DFT results

LDA run on Cu3Ni3Cd2 (Pmmm), on the lattice of Pt3Ni3Cd2 finished: mean density of states in a window of roughly ±0.2 eV centred on EF = 0.680 states/eV per atom
rVV10 run on C26H17F2NO4 (P-1), pressure: 2 GPa (remark: without LO-TO splitting) finished: highest-frequency Γ mode without LO–TO splitting = 3181 cm-1
MS-B86bl run on ordered In0.25Al0.75Sb0.75As0.25 (P3m1), -1% isotropic strain within the (11-20) plane finished: E(ε) − E(0) = 1.898 meV per atom, average of the two in-plane principal stresses (tension taken as positive) = -1.060 GPa
r2SCAN run on Li3MoO3Br3 (R3) finished: formation energy = -1.78 eV atom⁻¹
r2SCAN run on BaPrAlO4 (Cmcm) finished: formation energy = -3.35 eV atom⁻¹
PBEsol run on LaPd2Zn2 (I4/mmm) finished: lowest zone-center optical phonon frequency (negative if imaginary) = 68.87 cm-1
LDA run on Os3Pd4 (C2/m) finished: mean density of states in a window of roughly ±0.2 eV centred on EF = 1.029 states/eV per atom
HSE06 run on CoPd3 (P4/nmm) finished: mean density of states in a window of roughly ±0.2 eV centred on EF = 0.624 states/eV per atom, spin polarization near EF = -67.02 %